First-principles data

With r²SCAN, we obtain for Ti on Hf's site next to a vacancy of Hf in HfSiO4 (I41/amd) (charge -2) (remark: such values missed their lab check) a Si 2p binding energy shift relative to defect-free bulk in the initial-state approximation (single atom 4.0 Å from the defect centre) of -0.43 eV.
Calculations on a Si–C defect pair (Si_{C}–C_{Si}) in 4H-SiC (No. 186) (4H phase, q = 0, Si and C lattice sites with 4 Si–C distances of 1.88–1.89 Å and 4 C–Si distances of 1.88–1.90 Å, respectively) with r²SCAN (remark: such values missed their lab check; the frozen core may make Si's shifts 10 to 20% too large) yield a Si 2p binding energy shift relative to defect-free bulk in the initial-state approximation (single atom 0.9 Å from the defect centre) of -2.10 eV, an initial-state Si 2p BE shift vs. the perfect crystal (avg. of 3 atoms, 2.7 Å from defect center) of -0.55 eV, an initial-state Si 2p BE shift vs. the perfect crystal (avg. of 5 atoms, 3.1 Å from defect center) of 0.07 eV, a Si 2p binding energy shift relative to defect-free bulk in the initial-state approximation (single atom 3.6 Å from the defect centre) of -0.12 eV and an initial-state Si 2p BE shift vs. the perfect crystal (avg. of 2 atoms, 3.7 Å from defect center) of -0.11 eV.